Computed values

Re [P63/mmc], under uniaxial tension along [0001], all other stress components relaxed by r²SCAN (remark: in r2SCAN the structure is unstable, or nearly so, even before it's strained) => shortest Re–Re bond length at peak stress among bonds present in the unstrained crystal 2.67 Å, max. Re-Re interatomic distance at max. stress (zero-strain neighbor list) 3.09 Å